Computed values

Ba5V2SbO10 (space group Cm) by PBE+U => maximum local spin moment 1.820 μB
InBAsSb (space group Pmm2), +1% biaxial strain in (001), no Poisson relaxation by DFT (PBEsol) => density of states N(E) averaged over approximately EF ± 0.2 eV 0.411 states/eV per atom, average Fermi velocity 6.582 10⁵ m/s, strain-induced change in total energy 1.636 meV atom⁻¹, ⟨σ∥⟩ (tension positive) 1.420 GPa